r²SCAN gives the (101̄0) surface plane of hexagonal Mn₃Ge (terminated by MnGe over 2 Mn) a moment within spheres of topmost atoms (Mn) of 4.05 μB.
PBE0 gives Sr incorporated on the Zr sublattice neighboring interstitial H in monoclinic zirconium oxide (#14) (remark: the host may rearrange around Sr_Zr–H_i(+1); the host may rearrange around Sr_Zr(0)) a binding energy (positive if they attract) (Sr_Zr(0) + H_i(+1) → Sr_Zr–H_i(+1)) of 0.32 eV.
r²SCAN+rVV10 gives Bi₂Ge₃Te₆ (#160) a states at Fermi level with spin-orbit coupling of 0.09 per eV per atom.
r²SCAN gives the (100) surface plane of ScZr₅N₄ (#12) (terminated by Zr₂N over ScZrN₂) an outer atoms move out from slab middle (Zr) of -0.08 Å and an outer atoms move out from slab middle (N) of 0.04 Å.